DFT (LDA) run on Rh2O3(II)-type indium oxide (remark: doubtful: it includes the strain energy of another functional's geometry) finished: energy relative to the Ia-3 structure = 34.82 meV/atom